[HSE06+D3(BJ)] stibine [Ama2]: theoretical VBM–CBM gap = 3.4 eV
[r²SCAN] Al₅Ni₃Pt₂ [C2/m]: cell volume per atom = 13 Å³/atom
[HSE06+D3] ordered GaTe₀.₂₅S₀.₇₅ [Pm], shear strain of +3.38% between the [100] and [010] directions: electron effective mass = 0.23 m0
[r²SCAN] CaHfPb2O6 [F-43m] (remark: doubtful: two programs disagree under PBEsol): cell volume per atom = 14 Å³/atom
[r²SCAN] ordered Cd₀.₆Mg₀.₄Te [R3m], biaxially strained by +1.6% in the (0001) plane: electron effective mass = 0.13 m0
[HSE] ScHg₂RbTe₄ [I222], shear strain of +0.75% between the [010] and [100] directions: electron effective mass = 0.52 m0
[PET-OMat-S (machine-learned potential)] Pd2NiSn4 [R-3m]: cell volume per atom = 21 Å³/atom
[GGA-PBEsol] Mn₂Pt₃Co₄ [C2/m], biaxially strained by -3.6% in the (001) plane: longest center-to-vertex distance in the Pt coordination polyhedron = 2.738 Å, perpendicular strain ε⊥ along the (001) normal = 3.186 %